protolytic elimination of CH₃CHCH₂ from Rh(CH₂CHCH₂)(CO)₂ + HBr to form RhBr(CO)₂ in the gas phase; transition-state theory with Eckart tunneling on PW6B95-D3(BJ)//ωB97X-D3(BJ) (remark: the same calculation in ωB97M-V missed its lab check on rates); log10 k at 100 °C (high-pressure limit, k in cm³ molecule⁻¹ s⁻¹): -20.1; log10 k at 200 °C (high-pressure limit, k in cm³ molecule⁻¹ s⁻¹): -18.8; log10 k at 300 °C (high-pressure limit, k in cm³ molecule⁻¹ s⁻¹): -17.8; log10 k at 400 °C (high-pressure limit, k in cm³ molecule⁻¹ s⁻¹): -17.2
boundary diffusion of Ta in hcp Ru along the (202̄1)[12̄10] symmetric tilt boundary; DFT (r2SCAN) (remark: this method missed its lab check); excess energy of Ta on a substitutional site over the most favorable Ta configuration there: 0.00 eV; energy difference between the substitutional Ta–vacancy pair on Ru sites and the most stable state of Ta there: 1.39 eV
oxygen vacancy with incorporated sulfur near the interface between amorphous HfO₂ and the amorphous InGaZnO₄ beneath it, 0.0 angstroms inside the HfO₂ (amorphous) from interface 1; HISS (remark: one site in one model; one charge is only metastable; the glass itself may hold the carrier; includes a wider rearrangement of the stack; the same calculation in HSE06 missed its lab check); E(+4/+3) − EV, with EV of amorphous InGaZnO₄: 3.89 eV
the reaction HF* → F* + H* on Ru/Si-terminated CsCl-type RuSi(110) precovered with 10.3 F per nm², 0.97 nm² cell; rev-vdW-DF2 (remark: the layer has a lower arrangement that the search missed; the barrier may be too high, as the path starts above the reactants' lowest state; the surface itself rearranges; counts from the reactant's rearranged layer; the top may be too high, as its layer is in a higher form than the reactant's; the search may have missed a lower arrangement of the layer; may include a further rebuilding of the surface; the layer is metastable; a lower path, on which other bonds change too, may exist); transition-state F–H bond length for the bond being broken: 1.34 Å; TS imaginary mode frequency with a frozen slab (absolute value): 1025 cm^-1; net adsorbate charge at the transition state from Bader analysis: -0.34 e; zero-point energy contribution to the forward activation barrier: -0.16 eV
cubic AlNi [Pm3̄m], vacancy-mediated migration of yttrium, replacing aluminum, with an aluminum-site vacancy as its partner; RPBE on r2SCAN geometries (remark: not checked against measurements; in the lowest pair an atom of Ni has filled the Al vacancy and left its own site empty); solute–vacancy binding energy (positive = attractive): 0.81 eV
amorphous oxide of In and Ga in the atomic ratio 1:5, O atom (bonded to 1 In and 2 Ga; to 3 Ga without the defect; 3.52 Å from the defect) at an O vacancy holding two H (charge +2; as one H on metal and a hydroxyl; the missing O was bonded to 3 Ga; nearest metals Ga at 1.8 Å, Ga at 2.1 Å, Ga at 2.1 Å, Ga at 3.1 Å and Ga at 3.6 Å); HSE06 on r2SCAN geometries (remark: such values missed their lab check; a learned potential made the glass); electric quadrupole coupling constant C_Q of the O-17 nucleus: -4.56 MHz
ordered Hf₀.₅Zr₀.₅O₂ [P1̄], W(Hf) defect, ordered phase of the alloy; DFT (r2SCAN); QTAIM charge of the W atom with the defect in the -4 charge state: 1.10 e
amorphous oxide of Ga and Zn in the atomic ratio 1:1, O atom (bonded to 1 Ga and 3 Zn; 2.61 Å from the defect) at an O vacancy (charge 0; the missing O was bonded to 1 Ga and 3 Zn; nearest metals Zn at 1.5 Å, Zn at 1.6 Å, Zn at 1.9 Å, Ga at 1.9 Å and Zn at 3.7 Å); DFT (r2SCAN) (remark: such values missed their lab check; a learned potential made the glass; the sign means little, as η is near 1); electric quadrupole coupling constant C_Q of the O-17 nucleus: -2.39 MHz; EFG asymmetry parameter η: 0.98
α-cristobalite SiO₂(101) surface with 4.9 single silanol groups per nm², band of the O-H stretch of weakly hydrogen-bonded OH bonded to Si (the higher in wavenumber of 2 such; 2 modes per cell) at the reacting site after the step O-H* + HfCp2Me2 → O-Hf(C5H5)2Me* + CH4, simulation cell of 1.6 nm²; r2SCAN+rVV10 (remark: the product may have lower forms); mean length of the bonds involved in the stretch: 0.967 Å; bond-parallel Cartesian force constant k∥ between the two bonded atoms: 47.6 eV/Å²; H-bond contact distance between H and O: 2.42 Å
rutile SnO₂, Al(Sn)-Sb(Sn) pair, charge +1, spin 1/2, about C1 symmetry, nucleus: Sb with 6 O at 1.99 to 2.02 Å, part of the defect, 4.14 Å from the atom with the most spin; hybrid DFT (HSE06) (remark: the isotropic part lacks core polarization); A(¹²¹Sb) principal value (smallest in magnitude): -4.45 MHz; intermediate-magnitude principal value of the ¹²¹Sb hyperfine tensor: -5.02 MHz; ¹²¹Sb principal hyperfine coupling constant of largest magnitude: -5.40 MHz
gaseous PMe2(SMe), name: (methanethiolato)dimethylphosphine; binary-encounter-Bethe (BEB) theory on G0W0 levels//ωB97X-D3(BJ) (remark: not checked against measurements); total electron-impact ionization cross section at 10 eV: 0.515 Å²; total electron-impact ionization cross section at 12 eV: 1.48 Å²; total electron-impact ionization cross section at 15 eV: 3.53 Å²; total electron-impact ionization cross section at 20 eV: 7.80 Å²; total electron-impact ionization cross section at 30 eV: 13.5 Å²; total electron-impact ionization cross section at 50 eV: 17.5 Å²
monoclinic ZrO₂ [P2₁/c], Nb(Zr)-Oᵢ pair, charge 0, spin 1/2, about C1 symmetry, nucleus: Zr with 8 O at 2.07 to 2.36 Å, 2.12 Å from the atom with the most spin; hybrid DFT (HSE06) (remark: this charge is never the stable one; the isotropic part lacks core polarization); ⁹¹Zr anisotropic hyperfine coupling constant b (A∥ = a + 2b): 0.39 MHz